Within DFT (r2SCAN), Hf3Cu4Ge2 (P-62m) is found to have a DOS(E<sub>F</sub>) (with SOC) of 0.32 per eV per atom.
Hf<sub>2</sub>Zr<sub>2</sub>Al<sub>3</sub> (#191) was studied in DFT (r2SCAN), where its DOS(E<sub>F</sub>) (with SOC) equals 0.44 per eV per atom and its SOC-corrected cohesive energy equals 5.32 eV/atom.
Sr2Rh4ZnSn3 (P-4m2) was studied in DFT (r2SCAN), where its DOS(E<sub>F</sub>) (with SOC) equals 0.44 per eV per atom.
La<sub>4</sub>IrTe<sub>2</sub>Se (#10) was studied in r²SCAN+rVV10, where its DOS(E<sub>F</sub>) (with SOC) equals 0.66 per eV per atom.
ThTc<sub>2</sub> (#194) was studied in DFT (r2SCAN), where its DOS(E<sub>F</sub>) (with SOC) equals 0.73 per eV per atom.
Within DFT (r2SCAN), CoHf<sub>4</sub>S<sub>8</sub> (#12) is found to have a DOS(E<sub>F</sub>) (with SOC) of 0.30 per eV per atom and a SOC-corrected cohesive energy of 5.63 eV/atom.
Ca<sub>4</sub>HfTa<sub>3</sub>N<sub>8</sub> (#166) was studied in DFT (r2SCAN), where its DOS(E<sub>F</sub>) (with SOC) equals 0.26 per eV per atom and its SOC-corrected cohesive energy equals 6.23 eV/atom.
Within DFT (r2SCAN), ScAuAl2 (P4/mmm) is found to have a DOS(E<sub>F</sub>) (with SOC) of 0.34 per eV per atom.
Within DFT (r2SCAN), TbNiSn (#62) is found to have a DOS(E<sub>F</sub>) (with SOC) of 0.57 per eV per atom.
HfZr<sub>5</sub> (#189) was studied in DFT (r2SCAN), where its DOS(E<sub>F</sub>) (with SOC) equals 0.76 per eV per atom and its SOC-corrected cohesive energy equals 5.65 eV/atom.
CsPt<sub>2</sub>B<sub>2</sub> (#12) was studied in DFT (r2SCAN), where its DOS(E<sub>F</sub>) (with SOC) equals 0.19 per eV per atom.
Within DFT (r2SCAN), MnNi<sub>3</sub>Pt<sub>4</sub> (#51) is found to have a DOS(E<sub>F</sub>) (with SOC) of 0.83 per eV per atom and a SOC-corrected cohesive energy of 4.93 eV/atom.